Computed values

We ran transition-state theory on r2SCAN+rVV10 on (tert-butyl)(dimethylamino)dimethylsilane adsorbed on a-Si3N4 with an areal density of 4.3 per nm² for NH2 and 4.3 per nm² for NH (A = 1.16 nm², P = 10 Pa) (remark: not checked against measurements; one patch of a glass that a learned potential made; the slab has a lower form) and found that its log10 of the equilibrium fractional coverage by the intact molecule, ignoring reactions (250 °C) is -8.3. When bis(tert-butylimido)bis(dimethylamido)molybdenum adsorbed on a full inhibitor layer of (dimethylamino)trimethylsilane (bound by SiMe3(NMe2) + H* → SiC3H9* + C2H7N; 2.8 per nm²), less one molecule per cell, on amorphous SiO2 with 4.1 OH per nm² (1.45 nm² cell, gas at 10 Pa) is calculated with transition-state theory on HSE06-D3(BJ)//r2SCAN+rVV10 (remark: not checked against measurements; one patch of a glass that a learned potential made; the slab has a lower form; with estimated vibrations), the log10 of the equilibrium fractional coverage by the intact molecule, ignoring reactions (250 °C) is -8.6. When MoO2Cl2 adsorbed on a full inhibitor layer of pyrrole (bound by pyrrole + OH* → C4H4N* + H2O; 2.7 per nm²) on amorphous Al2O3 surface bearing 7.2 OH groups per nm² (A = 1.11 nm², P = 10 Pa) is calculated with transition-state theory on optB88-vdW//r2SCAN+rVV10 (remark: not checked against measurements; one patch of a glass that a learned potential made; the slab has a lower form; with estimated vibrations), the log10 of the equilibrium fractional coverage by the intact molecule, ignoring reactions (400 °C) is -4.8. When (cyclopentadienyl)tris(dimethylamido)hafnium adsorbed on a full inhibitor layer of trimethoxy(propyl)silane (bound by Si(nPr)(OMe)3 → SiC5H13O2* + CH2O* + ½ H2; 2.0 per nm²), less one molecule per cell, on pristine W(110) (A = 1.48 nm², P = 10 Pa) is calculated with transition-state theory on rev-vdW-DF2//r2SCAN+rVV10 (remark: not checked against measurements; the reference layer relaxed to a lower form; with estimated vibrations), the log10 of the equilibrium fractional coverage by the intact molecule, ignoring reactions (250 °C) is -4.2. When tetrakis(tert-butoxo)hafnium adsorbed on a full inhibitor layer of pyridine (bound by pyridine → pyridine*; 2.5 per nm²) on pristine Ru(0001) (A = 1.57 nm², P = 10 Pa) is calculated with transition-state theory on r2SCAN+rVV10 (remark: not checked against measurements; with estimated vibrations), the log10 of the equilibrium fractional coverage by the intact molecule, ignoring reactions (250 °C) is -6.1.